Compound; Method; Result
I-4 Zr3Te(101) on Fd-3m C(110), fit 2; r2SCAN+rVV10; closest atomic contact across the interface 2.12 Å
film of Hf2Si(101) on MgGeN2(100); r2SCAN+rVV10; "closest atomic contact across the interface 1.91 Å; interface dipole -0.391 eV"